Calculated properties

r²SCAN gives SrZnAsO (space group P-3m1) (temperature: 600 K) a 50% quantile of the κL-weighted phonon frequency distribution for a 100 nm grain size of 65 1/cm and a 90% quantile of the κL-weighted phonon frequency distribution for a 100 nm grain size of 152 1/cm.
r2SCAN + SOC gives free holes in tetragonal double perovskite Sr2ZnWO6 a peak thermoelectric power factor per relaxation time at 300 K of 40 ×10¹⁰ W/(m K² s), a peak thermoelectric power factor per relaxation time at 600 K of 74 ×10¹⁰ W/(m K² s) and a peak thermoelectric power factor per relaxation time at 900 K of 87 ×10¹⁰ W/(m K² s).